Computed values

| crystal | space group | experiment | method | result |
|---|---|---|---|---|
| Sc6LuGaO | F-43m, no. 216 | - | r²SCAN | D_calc 4.674 g cm⁻³; average nearest-neighbor distance 2.447 Å; unit-cell edge length a 9.101 Å; average first-shell bond length around the Sc site 2.226 Å |
| MgBePbGeAs4 | C2, no. 5 | - | HSE06 | D_calc 5.326 g cm⁻³; average nearest-neighbor distance 2.381 Å; unit-cell edge length a 8.144 Å; b lattice parameter 11.50 Å; unit-cell parameter c 12.90 Å; β (conventional cell) 108.3 deg |
| BeCd3Se2Te2 | Pmm2, no. 25 | - | r²SCAN | D_calc 5.503 g cm⁻³; average nearest-neighbor distance 2.605 Å; unit-cell edge length a 4.262 Å; b lattice parameter 4.305 Å; mean distance d_avg of the 4 nearest atoms from the Cd site 2.728 Å |
| IrZrTe4 | P2/m | - | r2SCAN+rVV10 | D_calc 7.795 g cm⁻³; average nearest-neighbor distance 2.736 Å; unit-cell edge length a 6.279 Å; b lattice parameter 3.896 Å; unit-cell parameter c 6.920 Å; β (conventional cell) 92.50 deg |
| Pb2AlNbO6 | Fm-3m, no. 225 | - | HSE06 | D_calc 8.731 g cm⁻³; average nearest-neighbor distance 2.103 Å; unit-cell edge length a 7.827 Å; mean distance d_avg of the 12 nearest atoms from the Pb site 2.767 Å |
| C54H58Sn2 | P-1, no. 2 | - | rVV10 | D_calc 1.490 g cm⁻³; average nearest-neighbor distance 1.164 Å; unit-cell edge length a 9.151 Å; b lattice parameter 9.430 Å; unit-cell parameter c 13.45 Å; mean distance d_avg of the 4 nearest atoms from the Sn site 2.191 Å |
| AuCuS | Cmcm | - | PBEsol | D_calc 9.059 g cm⁻³; average nearest-neighbor distance 2.293 Å; unit-cell edge length a 3.880 Å; b lattice parameter 6.980 Å; unit-cell parameter c 7.921 Å; mean distance d_avg of the 2 nearest atoms from the Au site 2.337 Å |
| Na2LiAsSe4 | I-4, no. 82 | - | HSE06 | D_calc 3.552 g cm⁻³; average nearest-neighbor distance 2.541 Å; unit-cell edge length a 7.208 Å; unit-cell parameter c 7.986 Å; mean distance d_avg of the 4 nearest atoms from the As site 2.319 Å |
| MoF6 | P-31m, no. 162 | MoF6 (orthorhombic, Pnma): density 3.393 g/cm³ (173.83 K) | HSE06+D3 | D_calc 3.269 g cm⁻³; average nearest-neighbor distance 1.822 Å; minimum first-shell coordination distance d_min of Mo 1.822 Å; longest Mo bond length in the first coordination shell 1.822 Å |
| SnAs2Se2Te2 | I-4m2, no. 119 | - | r²SCAN | D_calc 5.989 g cm⁻³; average nearest-neighbor distance 2.795 Å; unit-cell edge length a 5.835 Å; unit-cell parameter c 11.10 Å; mean distance d_avg of the 6 nearest atoms from the As site 2.874 Å |
| TiIrRhCd | F-43m, no. 216 | - | r²SCAN | D_calc 12.30 g cm⁻³; average nearest-neighbor distance 2.713 Å; unit-cell edge length a 6.265 Å; mean distance d_avg of the 12 nearest atoms from the Cd site 2.853 Å |
| ZrHfSnSe6 | P3m1, no. 156 | - | rev-vdW-DF2 | D_calc 6.237 g cm⁻³; average nearest-neighbor distance 2.703 Å; unit-cell edge length a 3.785 Å; unit-cell parameter c 18.50 Å; mean distance d_avg of the 6 nearest atoms from the Hf site 2.685 Å |
| InP | P63/mmc, no. 194 | InP (F-43m): density 4.81 g/cm³ | r²SCAN | D_calc 5.739 g cm⁻³; average nearest-neighbor distance 2.764 Å; unit-cell edge length a 3.853 Å; unit-cell parameter c 6.562 Å; mean distance d_avg of the 6 nearest atoms from the P site 2.764 Å |
| Hf3Ir2PdGaAl2 | Amm2 | - | r²SCAN | D_calc 12.55 g cm⁻³; average nearest-neighbor distance 2.650 Å; unit-cell edge length a 3.337 Å; b lattice parameter 12.51 Å; unit-cell parameter c 7.293 Å; mean distance d_avg of the 13 nearest atoms from the Hf site 2.983 Å |
| Au2Ga | P63/mmc, no. 194 | - | r²SCAN | D_calc 14.99 g cm⁻³; average nearest-neighbor distance 2.705 Å; unit-cell edge length a 4.578 Å; unit-cell parameter c 5.658 Å; mean distance d_avg of the 11 nearest atoms from the Ga site 2.870 Å |
| CoAsS | P21/c, no. 14 | CoAsS (cobaltite, Pca21): density 6.35 g/cm³ (298 K, X-ray density) | r²SCAN | D_calc 6.264 g cm⁻³; average nearest-neighbor distance 2.269 Å; unit-cell edge length a 5.732 Å; b lattice parameter 5.552 Å; unit-cell parameter c 5.722 Å; β (conventional cell) 105.0 deg |